Computed values

WMoS2O2, sheet / PBEsol / alloy formation energy referenced to the corresponding WMoO<sub>4</sub> and WMoS<sub>4</sub> sheets: 53.29 meV/atom